According to r²SCAN, In1 Ti2 Zn2(150) surface (#65) has a surface energy per unit area of 1.41 J/m^2.
According to r²SCAN, Ni5 Pd7(310) surface (#12) has a surface energy per unit area of 1.57 J/m^2.
According to r²SCAN, the (010) surface of CrB-type VB (Cmcm) has a surface energy per unit area of 4.06 J/m^2.
At the r²SCAN level, Er1 Ni1 Sn1(101) surface (#62) (without spin polarization) shows a surface energy per unit area of 1.19 J/m^2.
According to r²SCAN, Ge3 Nb1 Ta4(211) surface (#140) has a surface energy per unit area of 2.27 J/m^2.
At the r²SCAN level, Al1 Ho2 Si2(110) surface (#71) shows a surface energy per unit area of 1.33 J/m^2.
According to r²SCAN, N1 Ta1 Ti1(021) surface (#65) has a surface energy per unit area of 2.42 J/m^2.
At the r²SCAN+rVV10 level, the (0001) surface of ScAuGe (P63mc) shows a surface energy per unit area of 1.54 J/m^2.
According to r²SCAN, Ba8 Ca1 O48 Sr7 Ti16(110) surface (#107) has a surface energy per unit area of 1.15 J/m^2.
According to r²SCAN+rVV10, the (01-12) surface of AuSn3Se2 (P-3m1) has a surface energy per unit area of 0.45 J/m^2.
According to r²SCAN+rVV10, the (120) facet of NaInCl4 (sodium tetrachloroindate) (#60) has a surface energy per unit area of 0.27 J/m^2.
At the r²SCAN level, B2 Fe1 Rh1 Ru4 Ti2(10-2) surface (#10) shows a surface energy per unit area of 2.72 J/m^2.
According to r²SCAN+rVV10, As1 S1 Zr1(211) surface (#129) has a surface energy per unit area of 0.70 J/m^2.
According to r²SCAN, Cr1 Nb4 Si3(301) surface (#140) has a surface energy per unit area of 2.48 J/m^2.
At the r²SCAN level, Ca1 Sn1 Zn1(20-23) surface (#186) shows a surface energy per unit area of 0.91 J/m^2.
At the r²SCAN level, Li2 Sn1 Sr1 Te4(100) surface (#121) shows a surface energy per unit area of 0.26 J/m^2.